Computed values

| Formula | Space group | Case | Method | Result |
|---|---|---|---|---|
| Ga4 Hg1 P4 Se1 | R3m | ε_biax = -0.75% in the (0001) plane | PBEsol | lowest optical phonon at the zone centre (negative if imaginary) 22.46 cm⁻¹ |
| TiCu5 | F-43m | - | MACE-MPA-0 (machine-learned potential) | lowest optical phonon at the zone centre (negative if imaginary) 61.28 cm⁻¹ |
| HfMoGe (hafnium molybdenum germanide) | Pnma | ε_[010] = +0.5%, uniaxial | SevenNet-l3i5 (machine-learned potential) | lowest optical phonon at the zone centre (negative if imaginary) 68.77 cm⁻¹ |
| Ca1 H1 P1 | Pnma | - | PET-MAD-S 1.6 (machine-learned potential) | lowest optical phonon at the zone centre (negative if imaginary) 107.9 cm⁻¹ |
| W-Ru-Al compound WRu4Al3 | I4/mmm | ε_[100] = -1.5%, uniaxial | PBEsol | lowest optical phonon at the zone centre (negative if imaginary) 131.1 cm⁻¹ |
| Au-In-Sn-Bi compound Au3InSnBi | R3 | [11-20]–[1-100] shear strain: +5.4% | PBEsol | lowest optical phonon at the zone centre (negative if imaginary) 31.74 cm⁻¹ |
| perovskite BiInO3 | Pna2_1 | ε_biax = +2.4% in the (001) plane | r²SCAN+D4 | lowest optical phonon at the zone centre (negative if imaginary) 64.23 cm⁻¹; mean electronic relative permittivity 5.545; long-wavelength refractive index (mean over directions) 2.355 |
| L11 PtPd | R-3m | - | HSE06 | lowest optical phonon at the zone centre (negative if imaginary) 101.4 cm⁻¹ |